First-principles data

Within PBEsol on r2SCAN geometries, the mean line of the regular Ti atoms inside the electrode in a stack of amorphous HfO2 layer between (001)-oriented TiN electrodes (remark: one small model of the interface; the stack has a lower, rebuilt form) is found to have a standard deviation over atoms of the initial-state Ti 2p shift of 0.03 eV.